Calculated properties

- amorphous HfO2 with 6.7 OH per 100 Å² of surface, tetraisopropoxohafnium adsorbed, A = 2.39 nm² per cell: r²SCAN+rVV10 (remark: not checked against measurements; one patch of a glass that a learned potential made) molecular adsorption energy (negative if bound) -3.46 eV
- methylated amorphous SiO2 (a model of SiOCH), with 2.8 Si-CH3 and 1.4 OH per nm², carrying the product of O-H* + Mo(MeCp)(CO)2(NO) → O-Mo(CO)2(NO)* + MeCpH, H2 adsorbed, A = 1.45 nm² per cell: ωB97M-V//r²SCAN+rVV10 (remark: not checked against measurements; one patch of a glass that a learned potential made; the slab may have a lower form) molecular adsorption energy (negative if bound) -0.06 eV
- pristine Rh(111), reaction Ru(EtCp)2 → C14H17Ru* + H* (by C-H scission; Ru(EtCp)2 = bis(ethylcyclopentadienyl)ruthenium) at a full inhibitor layer of aniline (bound by aniline → C6H6N* + ½ H2; 3.0 per nm²), less one molecule per cell,, A = 0.99 nm² per cell: r²SCAN+rVV10 (remark: not checked against measurements; r2SCAN+rVV10's magnetism here may be an artefact) transition-state energy (relative to the separated reactants) -0.77 eV, activation barrier (from the adsorbed state) 0.40 eV, shift of the transition-state energy by the inhibitor (inhibited less uninhibited surface, each at its best site) 1.09 eV, reaction energy (from the separated reactants to the adsorbed products) -1.36 eV
- bare C54-phase TiSi2(001), reaction Hf(NMe2)4 → C8H23HfN4* + H* (by C-H scission; Hf(NMe2)4 = tetrakis(dimethylamido)hafnium) at a full inhibitor layer of butylphosphonic acid (bound by BuPO3H2 → PC4H10O3* + H*; 3.8 per nm²), less one molecule per cell,, lateral cell area 1.57 nm², under 10 Pa of gas: transition-state theory on r²SCAN+rVV10 (remark: not checked against measurements; the slab has a lower form; with estimated vibrations) log10 of the rate constant of the reaction from the adsorbed state in s⁻¹ (250 °C) 0.5
- AlN(0001), with NH2 on three in four of the top Al atoms and NH3 on the rest, carrying the product of RuCpEt(CO)2 → Ru(C5H5)Et(CO)* + CO, H2 adsorbed, lateral cell area 1.00 nm², under 10 Pa of gas: transition-state theory on rev-vdW-DF2//r²SCAN+rVV10 (remark: not checked against measurements; the polar slab has an unscreened field; the precursor's own reaction is doubtful) log10 of the equilibrium fractional coverage by the intact molecule, ignoring reactions (250 °C) -7.0
- pristine TiN(100), hydridodimethylaluminium adsorbed on a full inhibitor layer of aniline (bound by aniline → C6H6N* + ½ H2; 4.5 per nm²), less one molecule per cell,, A = 1.78 nm² per cell: transition-state theory on optB88-vdW//r²SCAN+rVV10 (remark: not checked against measurements; with estimated vibrations) Arrhenius activation energy of molecular desorption (250 °C) 1.85 eV, log10 of the rate constant of molecular desorption in s⁻¹ (150 °C) -2.1, log10 of the rate constant of molecular desorption in s⁻¹ (250 °C) 2.1, log10 of the rate constant of molecular desorption in s⁻¹ (350 °C) 4.9
- hydroxylated hexagonal La2O3(0001), with 10.0 OH per nm², reaction [C4H9S]* + MoO2Cl2 → Cl* + [C4H9S]MoO2Cl at a full inhibitor layer of butanethiol (bound by BuSH + OH* → C4H9S* + H2O; 5.8 per nm²), 1.20 nm² cell: HSE06-D3(BJ)//r²SCAN+rVV10 (remark: not checked against measurements; other bonds change too; the slab has a lower form; the surface has many forms, and lower ones may exist) reaction energy (from the separated reactants to the separated products) -0.14 eV
- amorphous MoO3 with 4.1 OH per nm² (a model of molybdenum's native oxide), reaction O-H* + Ru(EtCp)2 → O-Ru(EtCp)* + EtCpH (Ru(EtCp)2 = bis(ethylcyclopentadienyl)ruthenium) at a full inhibitor layer of 3-hexyne (bound by hexyne + H* → C6H11*; 2.7 per nm²), less one molecule per cell,, 1.46 nm² cell: rev-vdW-DF2//r²SCAN+rVV10 (remark: not checked against measurements; one patch of a glass that a learned potential made) reaction energy (from the separated reactants to the adsorbed products) 0.03 eV
- pristine Ru(0001), reaction Ru(tmm)(CO)3 → Ru(tmm)(CO)2* + CO* (Ru(tmm)(CO)3 = tricarbonyl(trimethylenemethane)ruthenium) at a full inhibitor layer of imidazole (bound by imidazole → C3H3N2* + ½ H2; 4.4 per nm²), less one molecule per cell,, A = 1.57 nm² per cell: rev-vdW-DF2//r²SCAN+rVV10 (remark: not checked against measurements; the inhibitors move aside, over an unknown barrier) reaction energy (from the separated reactants to the adsorbed products) -0.22 eV
- pristine W(110), bis(ethylcyclopentadienyl)ruthenium adsorbed on a full inhibitor layer of butanethiol (bound by BuSH → C4H9S* + ½ H2; 6.1 per nm²), less one molecule per cell,, A = 1.48 nm² per cell: r²SCAN+rVV10 (remark: not checked against measurements; the reference layer relaxed to a lower form) molecular adsorption energy (negative if bound) -0.59 eV
- disordered RuO2 layer on Ru(0001), with 3.8 OH per nm² (a model of ruthenium's native oxide), reaction [C4H9S]* + MoCl5 → Cl* + [C4H9S]MoCl4 at a full inhibitor layer of butanethiol (bound by BuSH + OH* → C4H9S* + H2O; 3.8 per nm²), 1.57 nm² cell, gas at 10 Pa: transition-state theory on rev-vdW-DF2//r²SCAN+rVV10 (remark: not checked against measurements; an unconfirmed saddle; its electronic state is in doubt; one patch of a glass that a learned potential made; the adsorbed precursor is ionized, so this holds only at about one per cell; with estimated vibrations) Arrhenius activation energy of the reaction from the adsorbed state (400 °C) 0.30 eV, log10 of the rate constant of the reaction from the adsorbed state in s⁻¹ (400 °C) 8.8
- bare WC(0001), ending in W, reaction MoO2Cl2 → MoO2Cl* + Cl* at a full inhibitor layer of (dimethylamino)trimethylsilane (bound by SiMe3(NMe2) → SiC4H12N* + CH3*; 1.1 per nm²), 0.88 nm² cell, gas at 10 Pa: transition-state theory on r²SCAN+rVV10 (remark: not checked against measurements; an upper limit; with estimated vibrations) log10 of the reaction probability per collision (400 °C) 0.0
- hydroxylated monoclinic ZrO2(-111) slab with 4.5 bridging OH groups per square nanometre, bearing the O-H* + MoO2Br2 → O-MoO2Br* + HBr product, reaction MoO2Br* + H2 → (MoO2Br·H2)* (with its H-H bond parted), lateral cell area 1.33 nm², under 10 Pa of gas: transition-state theory on HSE06-D3(BJ)//r²SCAN+rVV10 (remark: not checked against measurements; its electronic state is in doubt; with estimated vibrations) log10 of the rate constant of the reaction from the adsorbed state in s⁻¹ (250 °C) -4.6
- amorphous Al2O3 with 7.2 OH per 100 Å² of surface, reaction MoF6 → MoF5* + F* at a full inhibitor layer of ethanol (bound by EtOH + OH* → C2H5O* + H2O; 5.4 per nm²), lateral cell area 1.11 nm², under 10 Pa of gas: transition-state theory on HSE06-D3(BJ)//r²SCAN+rVV10 (remark: not checked against measurements; one patch of a glass that a learned potential made; the slab has a lower form; with estimated vibrations) log10 of the rate constant of the reaction from the adsorbed state in s⁻¹ (400 °C) 4.1
- bare NiAl(110), reaction Hf(NEtMe)4 → C12H31HfN4* + H* (by C-H scission; Hf(NEtMe)4 = tetrakis(ethylmethylamido)hafnium), 0.92 nm² cell, gas at 10 Pa: transition-state theory on r²SCAN+rVV10 (remark: this method missed its lab check on sticking probabilities; crowded by its periodic images; with estimated vibrations) Arrhenius activation energy of the reaction from the adsorbed state (250 °C) 0.68 eV, log10 of the prefactor of the reaction from the adsorbed state in s⁻¹ (250 °C) 13.4, log10 of the rate constant of the reaction from the adsorbed state in s⁻¹ (250 °C) 6.9, log10 of the reverse rate constant in s⁻¹ (250 °C) 9.7, log10 of the reaction probability per collision (250 °C) 0.0
- pristine Cu(111), reaction C8H20NSi* → CH2* + C7H18NSi* at a full inhibitor layer of butyl(dimethylamino)dimethylsilane (bound by SiMe2(nBu)(NMe2) → SiC8H20N* + ½ H2; 1.3 per nm²), A = 1.48 nm² per cell: r²SCAN+rVV10 (remark: this method missed its lab check on layers' densities and losses; an unconfirmed saddle; other bonds change too; the saddle may be that of another motion) activation barrier 1.65 eV
- Si(100)-2×1:H, with a single H on every dimer atom, reaction Hf(OiPr)4 → HfC12H28O4(H)* (in which the surface's Si-H bond parts, with what it took from the surface in brackets; Hf(OiPr)4 = tetraisopropoxohafnium), lateral cell area 2.36 nm², under 10 Pa of gas: transition-state theory on optB88-vdW//r²SCAN+rVV10 (remark: r2SCAN+rVV10 missed its lab check on sticking probabilities; other bonds change too; the product can fall back, so it assumes a further step that takes 1 s; with estimated vibrations) log10 of the net rate per site in s⁻¹, ignoring competing reactions (150 °C) -8.6, log10 of the net rate per site in s⁻¹, ignoring competing reactions (250 °C) -10.2, log10 of the net rate per site in s⁻¹, ignoring competing reactions (350 °C) -11.3, log10 of the net rate per site in s⁻¹, ignoring competing reactions (450 °C) -12.0
- amorphous InGaZnO4 with 6.9 OH per 100 Å² of surface, reaction O-H* + MoF6 → O-MoF5* + HF (with that O pulled off the surface in the product's settled form), A = 1.16 nm² per cell: r²SCAN+rVV10 (remark: one patch of a glass that a learned potential made; other bonds change too; the slab has a lower form) length of the new Mo-O bond in the product 1.73 Å
- bare Pt(111), HfCl4 adsorbed on a full inhibitor layer of pyridine (bound by pyridine → C5H4N* + ½ H2; 4.2 per nm²), 1.67 nm² cell: transition-state theory on optB88-vdW//r²SCAN+rVV10 (remark: not checked against measurements; with estimated vibrations) Arrhenius activation energy of molecular desorption (250 °C) 0.54 eV, log10 of the rate constant of molecular desorption in s⁻¹ (150 °C) 10.7, log10 of the rate constant of molecular desorption in s⁻¹ (250 °C) 11.9, log10 of the rate constant of molecular desorption in s⁻¹ (350 °C) 12.8
- 1 ML H(fcc)/Co(0001), reaction MoCl5 → MoCl4* + Cl*, A = 0.84 nm² per cell: rev-vdW-DF2//r²SCAN+rVV10 (remark: not checked against measurements; a product has no bond to the surface, and might desorb) reaction energy (from the separated reactants to the adsorbed products) 0.15 eV
- amorphous Si3N4 with 4.3 NH2 and 4.3 NH per nm², reaction [C9H21NO3Si]H* + HfCl4 → [C9H21NO3Si]HfCl3* + HCl at a full inhibitor layer of (3-aminopropyl)triethoxysilane (bound by APTES → SiC9H22NO3* + H*; 1.7 per nm²), 1.16 nm² cell: r²SCAN+rVV10 (remark: not checked against measurements; from a constrained structure, not a true saddle; its edge-sharing tetrahedra may be unusually reactive; one patch of a glass that a learned potential made; the products lie above the transition state; the reference layer relaxed to a lower form; the slab has a lower form) transition-state energy (relative to the separated reactants) -0.14 eV
- bare Ir(111) surface versus a methylated amorphous SiO2 surface used to model SiOCH, with 2.8 Si-CH3 and 1.4 OH per nm², initial uptake of bis(ethylcyclopentadienyl)ruthenium with no inhibitor, 10 Pa precursor partial pressure: transition-state theory on r²SCAN+rVV10 (no better than guessing on published processes) (remark: this method missed its lab check on sticking probabilities; first steps on ideal surfaces, not a film's selectivity; one patch of a glass that a learned potential made; the slab may have a lower form; this approach missed its lab check on selectivity; uptake on Ir(111) may be too high; uptake on SiOCH may be too high) log10 of the uptake rate on Ir(111) over that on SiOCH (250 °C) 18.6, log10 of the uptake rate on Ir(111) over that on SiOCH (350 °C) 15.6
- Si0.5Ge0.5(100)-(2×1):Cl (1 Cl per dimer atom), reaction Cl* + PH2(tBu) → PH(tBu)* + HCl (PH2(tBu) = (tert-butyl)phosphine), A = 1.22 nm² per cell: r²SCAN+rVV10 (remark: one random arrangement of the alloy) length of the new P-Ge bond in the product 2.35 Å
- H/4H-SiC(0001) (one H on every first-layer Si), MoF6 adsorbed, lateral cell area 0.98 nm², under 10 Pa of gas: transition-state theory on r²SCAN+rVV10 (remark: not checked against measurements; an electron probably moves on adsorption; on the hexagonally stacked one of this polytype's two terraces) log10 of the equilibrium fractional coverage by the intact molecule, ignoring reactions (250 °C) -9.7